First-principles data

formula & system & theory & remark & result \\
\hline
interstitial hydrogen close to the interface of o-HfO2(100) with amorphous Al2O3 & 1.5 Å into the orthorhombic HfO2 from interface 1, bonded to 1 Hf + 1 O at charge +1, bonded to 2 Hf at charge -1 & HISS & one site in one model; the same calculation in HSE06 missed its lab check & defect charge transition energy (+1/-1) above the valence band edge of orthorhombic HfO2 4.67 eV \\
interstitial hydrogen close to the interface of o-HfO2(100) with amorphous SiO2 & amorphous SiO2 layer, 1.9 Å away from interface 1, bonded to 1 oxygen when the charge is +1 and to 1 silicon when it is -1 & TASK & one site in one model; a metastable level in HSE06; the H stays a proton, with its electrons on the stack's own atoms; the same calculation in HSE06 missed its lab check & defect charge transition energy (+1/0) above the valence band edge of orthorhombic HfO2 5.30 eV \\